DFT results

At the rev-vdW-DF2 level, B-substituted Al3Ta(110) (Al-terminated, one Al → B, site depth 5.3 Å) (remark: this method missed its lab check on pure metals) shows a substitutional impurity formation energy (μ_B set by gaseous BH3 minus 3/2 H2, μ_Al by bulk solid Al) of 1.10 eV.
According to r²SCAN+rVV10//rev-vdW-DF2, the reaction NiCp2(g) + SiH3N(CH3)2(g) → NiSi(s) + 2 CpH(g) + CH3NCH2(g) + H2(g) (remark: this method missed its lab check, putting depositions too far uphill) has an electronic reaction energy ΔE_r of -0.05 eV, a thermodynamic driving force as ΔG of reaction at 200 °C, each gas at 1 bar of -1.40 eV, a thermodynamic driving force as ΔG of reaction at 300 °C, each gas at 1 bar of -1.65 eV and a thermodynamic driving force as ΔG of reaction at 400 °C, each gas at 1 bar of -1.91 eV.